Computed values

compound, symmetry, system, functional, distance between O and its nearest neighbor Ge in the 0 charge state [Å], distance between O and its nearest neighbor Ge in the -2 charge state [Å]
triclinic ordered GeSe0.25S0.75, P-1, "O interstitial (O_i), atomically ordered alloy", r2SCAN+rVV10, 1.75, 1.94